formula, functional, ΔEv (KMgF3 relative to LaFeO3) [eV], ΔEc (KMgF3 relative to LaFeO3) [eV]
Pm-3m KMgF3(110) on Pnma LaFeO3(100), r2SCAN+rVV10 with HSE06 band edges, -3.93, 2.21